Computed values

gas-phase ligand exchange SiH2I2 + Al(N(CH3)2)3 → SiH2IN(CH3)2 + Al(N(CH3)2)2I by ωB97M-V//ωB97X-D3(BJ) (remark: not checked against measurements) -> activation enthalpy at 298 K (from separated reactants, singlet path) -7.7 kJ/mol
gas-phase insertion TaH3Cp2 + GeH2 → TaH2(GeH3)Cp2 by PBE0-D3(BJ)//ωB97X-D3(BJ) (remark: the same calculation in ωB97M-V missed its lab check on activation energies) -> activation enthalpy at 298 K (from separated reactants, singlet path) -100.0 kJ/mol